{"compound": "ZrMnAs", "space_group": "Pnma, No. 62", "system": "(112) slab", "method": "r2SCAN+rVV10", "work function φ [eV]": 4.0}
{"compound": "Zr2CuGe4", "space_group": "Cmcm, No. 63", "system": "(111) slab", "method": "r2SCAN", "work function φ [eV]": 4.2}